First-principles data

amorphous Si3N4 with 4.3 NH2 and 4.3 NH per nm², reaction [C2F3O2]* + Ru(tmm)(CO)3 → [C2F3O2]Ru(tmm)(CO)2* + CO (Ru(tmm)(CO)3 = tricarbonyl(trimethylenemethane)ruthenium) at a full inhibitor layer of CF3COOH (bound by CF3COOH + NH2* → C2O2F3* + NH3; 3.4 per nm²), less one molecule per cell,, 1.16 nm² cell by HSE06-D3(BJ)//r2SCAN+rVV10 (remark: not checked against measurements; its edge-sharing tetrahedra may be unusually reactive; one patch of a glass that a learned potential made; the slab has a lower form) => reaction energy to the adsorbed products, relative to the separated reactants 1.02 eV
otherwise clean Si(001)-2×1, strained by +1.5% in its plane, reaction GeH3* → GeH2* + H* (decomposition of an adsorbed fragment; the group's H moves to a surface Si atom that is three or more bonds from its site, and its Ge atom bonds to a surface Si atom that is two bonds from its site) at the two atoms of one dimer (Si-GeH3 and Si-H), 2.44 nm² cell by rev-vdW-DF2//r2SCAN+rVV10 (remark: not checked against measurements) => reaction energy -0.91 eV